Relaxed structures from a DFT study of the reaction O-H* + Si3H8 → O-SiH2(SiH3)* + SiH4 (first ligand exchange) on hydroxylated α-Al2O3(0001), with 15.3 bridging OH per nm²

They can include metastable forms, forms that only their symmetry keeps from distorting, and reference structures, such as a clean host or a free molecule. Many lattices were held, and may come from another functional. Learned potentials proposed many of the starting structures, and made any amorphous part.

A slab (49 Al, 25 H, 84 O and 2 Si atoms), relaxed in r2SCAN+rVV10 with the first 35 atoms held:
160
Lattice="12.5758 0 0 -6.2879 10.891 0 0 0 25" pbc="T T F"
Al 0.001 0 6
Al 8.085 1.556 6
Al 3.594 3.112 6
Al -0.897 4.668 6
Al 7.187 6.224 6
Al 2.696 7.78 6
Al -1.796 9.335 6
O 11.002 0.59 6.137
O 1.299 1.069 6.137
O 3.871 1.453 6.137
O 6.511 2.146 6.137
O 9.383 2.625 6.137
O -0.621 3.009 6.137
O 2.019 3.702 6.137
O 4.892 4.181 6.137
O 7.464 4.565 6.137
O -2.472 5.258 6.137
O 0.401 5.737 6.137
O 2.972 6.121 6.137
O 5.612 6.814 6.137
O -4.091 7.293 6.137
O -1.519 7.677 6.137
O 1.121 8.369 6.137
O 3.994 8.848 6.137
O 6.565 9.233 6.137
O -3.37 9.925 6.137
O -0.498 10.404 6.137
O 2.074 10.788 6.137
Al 5.39 1.038 7.002
Al 0.899 2.594 7.002
Al 8.984 4.149 7.002
Al 4.492 5.705 7.002
Al 0.001 7.261 7.002
Al -4.49 8.817 7.002
Al 3.594 10.373 7.002
Al 2.694 0.517 7.282
Al 10.782 2.074 7.277
Al 6.29 3.631 7.278
Al 1.797 5.186 7.275
Al -2.694 6.743 7.277
Al 5.392 8.299 7.282
Al 0.897 9.855 7.277
O 4.277 0.066 8.276
O 6.787 0.556 8.277
O 9.596 0.928 8.277
O -0.216 1.621 8.271
O 2.298 2.118 8.281
O 5.111 2.49 8.281
O 7.872 3.176 8.28
O 10.383 3.667 8.272
O 0.619 4.044 8.275
O 3.387 4.736 8.275
O 5.892 5.223 8.282
O 8.704 5.596 8.277
O -1.118 6.292 8.269
O 1.401 6.785 8.276
O 4.21 7.154 8.282
O 6.971 7.843 8.281
O -3.096 8.339 8.278
O -0.288 8.716 8.28
O 2.478 9.403 8.281
O 4.989 9.892 8.279
O -4.776 10.263 8.275
Al 0.004 0 9.149
Al 8.087 1.552 9.144
Al -0.903 4.665 9.143
Al 3.602 3.115 9.152
Al 7.197 6.223 9.153
Al 2.697 7.782 9.151
Al -1.813 9.342 9.158
Al 5.386 1.029 9.605
Al 0.912 2.583 9.608
Al 8.991 4.144 9.608
Al 4.502 5.699 9.603
Al -0.018 7.285 9.59
Al -4.49 8.82 9.622
Al 3.589 10.368 9.609
O 1.087 0.946 10.446
O 3.868 1.651 10.446
O 2.241 3.635 10.443
O 0.189 5.644 10.414
O 8.356 0.119 10.472
O 11.177 0.467 10.465
O 6.705 2.032 10.458
O 9.22 2.512 10.458
O -0.603 3.222 10.453
O 4.696 4.078 10.496
O 7.467 4.789 10.457
O -2.275 5.12 10.468
O 2.984 6.331 10.466
O 5.801 6.69 10.471
O 8.305 7.175 10.464
O -1.527 7.9 10.457
O 1.307 8.254 10.461
O 3.801 8.732 10.466
O 6.554 9.438 10.464
O -3.2 9.821 10.482
O -0.692 10.299 10.472
Al 1.742 5.227 11.251
Al 10.816 2.064 11.393
Al 6.304 3.638 11.366
Al -2.676 6.708 11.387
Al 5.391 8.275 11.393
Al 0.886 9.851 11.381
Al 2.636 0.566 11.485
Al 8.103 1.59 11.7
Al 3.594 2.987 11.719
Al -0.856 4.651 11.73
Al 7.181 6.244 11.725
Al 2.685 7.808 11.734
Al -1.851 9.342 11.717
Al 6.24 10.863 11.711
O 0.762 4.276 12.525
O 1.57 6.629 12.524
O 6.906 0.505 12.61
O 9.616 1.102 12.574
O -0.413 1.484 12.641
O 2.375 2.062 12.574
O 5.185 2.688 12.584
O 7.695 3.117 12.588
H 1.181 3.379 12.576
O -1.964 3.531 12.629
H 8.439 3.745 12.62
O 6.02 5.116 12.606
O 8.714 5.73 12.562
O -1.285 6.18 12.602
H -0.557 6.824 12.616
O 4.217 7.306 12.564
O 6.766 7.754 12.629
O -2.946 8.171 12.592
O -0.287 8.896 12.563
O 2.246 9.331 12.627
O 5.107 9.743 12.597
O -4.818 10.435 12.608
H 5.643 1.837 12.68
H 0.479 1.883 12.712
H 4.306 5.101 12.696
H 7.507 8.384 12.675
H 3.007 9.941 12.665
O -2.313 10.793 12.672
O 3.447 4.581 12.835
H 4.674 0.484 12.964
H -1.542 3.245 13.445
H 6.371 4.731 13.419
H 1.618 6.352 13.438
H 5.501 9.493 13.438
H 7.277 0.242 13.459
H 9.773 1.387 13.475
H 8.887 5.971 13.473
H 4.385 7.546 13.477
H -2.592 7.934 13.453
H -0.12 9.118 13.479
H -4.643 10.859 13.455
Si 3.241 4.277 14.507
H 1.859 3.863 14.79
H 4.734 1.442 15.054
H 3.434 5.635 15.102
H 6.223 3.369 15.203
Si 4.844 2.868 15.434
H 4.603 2.953 16.907
